First-principles data

Compound; Space group; System; Functional; net atomic charge of Ge from Bader analysis, defect charge state +1 [e]
luzonite AlAs4Ga3; P-43m; Ge_Ga defect, alloy with an ordered atomic arrangement; r2SCAN; 0.55